Calculations on an O atom (bonded to 4 In; 2.81 Å from the defect) at an O vacancy (charge 0; the missing O was bonded to 2 In and 1 Zn; nearest metals Zn at 1.6 Å, In at 1.9 Å, In at 1.9 Å, Ga at 3.3 Å and Zn at 3.6 Å) in InGaZnO4 quenched into the amorphous state at 3 K ps⁻¹ with LAK on r2SCAN geometries (remark: such values missed their lab check; a learned potential made the glass) yield a quadrupole coupling C_Q of ¹⁷O of 2.97 MHz.